Calculated properties

With r2SCAN meta-GGA, we obtain for Cu2Ca3O4F2 (space group I4/mmm) a Néel point of 271 K, a mean-field ordering temperature of 453 K, an asymptotic Curie temperature of -318 K, a total magnon bandwidth W_mag of 568 meV and a fastest spin-wave speed of 180 km s⁻¹.